Computed values

Al_Si-H_i in 4H-SiC in P63mc, #186 (on the quasi-cubic site of Si, net spin 1 μB at charge -1 and 0 μB at charge -2) was studied in HSE06 (remark: one charge is never the lowest (negative U); the pair isn't bound at some charges; such barriers missed their lab check, and real ones can be far lower), where its classical electron capture barrier at charge -1 from the configuration coordinate diagram equals 0.15 eV, its Marcus barrier for electron capture in charge state -1 equals 0.19 eV and its Marcus-theory energy barrier to hole capture, initial charge -2 equals 0.27 eV.

Within HSE06, F_O-H_i in α-Al2O3 (net spin 1 μB at charge +3 and 0 μB at charge +2, in a metastable form at charge +3) (remark: the pair isn't bound at some charges; such barriers missed their lab check, and real ones can be far lower) is found to have a classical hole capture barrier at charge +2 from the configuration coordinate diagram of 0.30 eV.

Within HISS, a Sr_Ga center in beta-Ga2O3 in C2/m, #12 (on the Ga site with 6 O neighbours at a mean 2.00 Å, net spin 2 μB at charge +1 and 1 μB at charge 0, in a metastable form at charge 0) (remark: the same atoms are lower as another defect; from an extrapolated curve; such barriers missed their lab check, and real ones can be far lower) is found to have a classical electron capture barrier at charge +1 from the configuration coordinate diagram of 1.13 eV.

Within DD-r2SCAN, a Fe_Sn center in tetragonal rutile SnO2 (net spin 4 μB at charge 0 and 5 μB at charge -1) (remark: from an extrapolated curve; such barriers missed their lab check, and real ones can be far lower) is found to have a classical hole capture barrier at charge -1 from the configuration coordinate diagram of 0.05 eV.

A Hg_Ge center in rutile GeO2 (net spin 1 μB at charge -1 and 0 μB at charge -2) was studied in r²SCAN (remark: such barriers missed their lab check, and real ones can be far lower), where its classical electron capture barrier at charge -1 from the configuration coordinate diagram equals 0.00 eV, its Marcus barrier for electron capture in charge state -1 equals 0.00 eV and its Marcus-theory energy barrier to hole capture, initial charge -2 equals 0.26 eV.

Within HISS, Li on Ga's site next to Mg on Ga's site in wurtzite GaN in P63mc (net spin 1 μB at charge 0 and 2 μB at charge -1, in a metastable form at charge 0) (remark: may be a broken-symmetry spin state; the carrier's state changes on the way, so the curve is extrapolated; from an extrapolated curve; such barriers missed their lab check, and real ones can be far lower) is found to have a classical electron capture barrier at charge 0 from the configuration coordinate diagram of 1.51 eV.

Be on Ga's site next to a vacancy of As in zinc-blende GaAs in F-43m (net spin 0 μB at charge 0 and 1 μB at charge -1, in a metastable form at charge 0) was studied in DD-r2SCAN (remark: one charge is never the lowest (negative U); such barriers missed their lab check, and real ones can be far lower), where its classical electron capture barrier at charge 0 from the configuration coordinate diagram equals 0.02 eV and its Marcus barrier for electron capture in charge state 0 equals 0.01 eV.

Within DD-r2SCAN, a Zn_Ti center in anatase TiO2 (net spin 1 μB at charge -1 and 0 μB at charge -2) (remark: one charge is never the lowest (negative U); such barriers missed their lab check, and real ones can be far lower) is found to have a classical electron capture barrier at charge -1 from the configuration coordinate diagram of 0.26 eV.

Te on Si's site next to interstitial C in diamond cubic Si in Fd-3m (net spin 0 μB at charge +2 and 1 μB at charge +1) was studied in HSE06 (remark: the carrier changes its orbital on the way; such barriers missed their lab check, and real ones can be far lower), where its classical hole capture barrier at charge +1 from the configuration coordinate diagram equals 0.24 eV.

Within DD-r2SCAN, N_O-F_i in alpha-quartz SiO2 (net spin 1 μB at charge -1 and 0 μB at charge -2) (remark: it has rearranged away from the named sites; the pair isn't bound at some charges; one vibration describes it poorly; such barriers missed their lab check, and real ones can be far lower) is found to have a classical electron capture barrier at charge -1 from the configuration coordinate diagram of 0.87 eV and a Marcus barrier for electron capture in charge state -1 of 0.40 eV.

Se on O's site in bixbyite In2O3 in Ia-3 (net spin 1 μB at charge +3 and 0 μB at charge +2, in a metastable form at charge +2) was studied in HISS (remark: it has rearranged away from the named sites; one charge is never the lowest (negative U); the host also self-traps holes; such barriers missed their lab check, and real ones can be far lower), where its classical hole capture barrier at charge +2 from the configuration coordinate diagram equals 0.03 eV and its Marcus-theory energy barrier to hole capture, initial charge +2 equals 0.00 eV.

Within HSE06, Mg_Si-Ti_Si in β-Si3N4 (net spin 1 μB at charge -1 and 0 μB at charge -2) (remark: from an extrapolated curve; such barriers missed their lab check, and real ones can be far lower) is found to have a classical hole capture barrier at charge -2 from the configuration coordinate diagram of 0.12 eV and a Marcus-theory energy barrier to hole capture, initial charge -2 of 0.07 eV.

A Mg_Sc center in cubic Sc2O3 (on the Sc site with 6 O neighbours at a mean 2.12 Å, net spin 2 μB at charge +1 and 1 μB at charge 0) was studied in HSE06 (remark: the same atoms are lower as another defect; the carrier changes its orbital on the way; from an extrapolated curve; such barriers missed their lab check, and real ones can be far lower), where its classical hole capture barrier at charge 0 from the configuration coordinate diagram equals 0.07 eV and its Marcus-theory energy barrier to hole capture, initial charge 0 equals 0.09 eV.

A N_i center in monoclinic ZrO2 in P21/c, #14 (net spin 0 μB at charge -1 and 1 μB at charge -2) was studied in DD-r2SCAN (remark: a lower electronic state was found; one charge is never the lowest (negative U); one vibration describes it poorly; the carrier changes its orbital on the way; from an extrapolated curve; such barriers missed their lab check, and real ones can be far lower), where its classical electron capture barrier at charge -1 from the configuration coordinate diagram equals 0.68 eV and its Marcus barrier for electron capture in charge state -1 equals 0.33 eV.

Within DD-r2SCAN, C_O-La_Hf in baddeleyite-type HfO2 (on the O site with 3 Hf neighbours at a mean 2.08 Å, net spin 2 μB at charge +1 and 1 μB at charge 0, in a metastable form at charge 0) (remark: it has rearranged away from the named sites; one charge is never the lowest (negative U); the host also self-traps holes; such barriers missed their lab check, and real ones can be far lower) is found to have a classical hole capture barrier at charge 0 from the configuration coordinate diagram of 1.11 eV and a Marcus-theory energy barrier to hole capture, initial charge 0 of 1.17 eV.

A Sb_Si center in sinoite (Si2N2O) (net spin 1 μB at charge -2 and 0 μB at charge -3, in a metastable form at charge -2) was studied in r²SCAN (remark: one charge is never the lowest (negative U); the same atoms are lower as another defect; such barriers missed their lab check, and real ones can be far lower), where its classical electron capture barrier at charge -2 from the configuration coordinate diagram equals 0.01 eV, its Marcus barrier for electron capture in charge state -2 equals 0.01 eV and its Marcus-theory energy barrier to hole capture, initial charge -3 equals 2.32 eV.

Within DD-r2SCAN, a Ru_Ti center in tetragonal SrTiO3 (net spin 2 μB at charge 0 and 1 μB at charge -1) (remark: the carrier changes its orbital on the way; depends on the cell's size; may include a distortion of the host itself; from an extrapolated curve; such barriers missed their lab check, and real ones can be far lower) is found to have a classical electron capture barrier at charge 0 from the configuration coordinate diagram of 0.04 eV and a classical hole capture barrier at charge -1 from the configuration coordinate diagram of 1.02 eV.

F_O-H_i in ordered Hf0.5Zr0.5O2 in Pc, #7 (on the O site with 1 Hf + 2 Zr neighbours at a mean 2.11 Å, net spin 1 μB at charge +1 and 0 μB at charge 0, in a metastable form at charge +1) was studied in r²SCAN (remark: one charge is never the lowest (negative U); such barriers missed their lab check, and real ones can be far lower), where its classical electron capture barrier at charge +1 from the configuration coordinate diagram equals 0.40 eV.

Within DD-r2SCAN, a Hf_Al center in AlN (net spin 1 μB at charge 0 and 2 μB at charge -1) (remark: the spin is unsure; such barriers missed their lab check, and real ones can be far lower) is found to have a classical electron capture barrier at charge 0 from the configuration coordinate diagram of 0.02 eV and a Marcus barrier for electron capture in charge state 0 of 0.02 eV.

A Sn_La center in hexagonal La2O3 (net spin 1 μB at charge 0 and 0 μB at charge -1) was studied in HSE06 (remark: one charge is never the lowest (negative U); such barriers missed their lab check, and real ones can be far lower), where its classical electron capture barrier at charge 0 from the configuration coordinate diagram equals 0.40 eV and its Marcus barrier for electron capture in charge state 0 equals 0.35 eV.

Within DD-r2SCAN, a vacancy of Si in ZrSiO4 in I41/amd (net spin 0 μB at charge -2 and 1 μB at charge -3, in a metastable form at charge -2) (remark: one charge is never the lowest (negative U); a lower electronic state was found; one vibration describes it poorly; the carrier moves to other atoms on the way, and a lower barrier may exist; such barriers missed their lab check, and real ones can be far lower) is found to have a classical electron capture barrier at charge -2 from the configuration coordinate diagram of 0.01 eV and a Marcus barrier for electron capture in charge state -2 of 0.12 eV.

Within HISS, vanadium (V, which isn't a vacancy) on Al's site in rhombohedral LaAlO3 in R-3c (net spin 2 μB at charge 0 and 3 μB at charge -1) (remark: such barriers missed their lab check, and real ones can be far lower) is found to have a classical electron capture barrier at charge 0 from the configuration coordinate diagram of 0.01 eV and a Marcus barrier for electron capture in charge state 0 of 0.01 eV.

Within HISS, a Si_Hf center in hafnon (HfSiO4) (net spin 1 μB at charge +1 and 0 μB at charge 0) (remark: the same atoms are lower as another defect; such barriers missed their lab check, and real ones can be far lower) is found to have a classical hole capture barrier at charge 0 from the configuration coordinate diagram of 0.00 eV and a Marcus-theory energy barrier to hole capture, initial charge 0 of 0.01 eV.

Within r²SCAN, Sn on Ga's site next to a vacancy of In in InGaZnO4 in P2/m (with its cations ordered, on the In site with 6 O neighbours at a mean 2.19 Å, net spin 1 μB at charge -1 and 0 μB at charge -2) (remark: the same atoms are lower as another defect; such barriers missed their lab check, and real ones can be far lower) is found to have a classical electron capture barrier at charge -1 from the configuration coordinate diagram of 0.42 eV, a Marcus barrier for electron capture in charge state -1 of 0.61 eV and a Marcus-theory energy barrier to hole capture, initial charge -2 of 0.00 eV.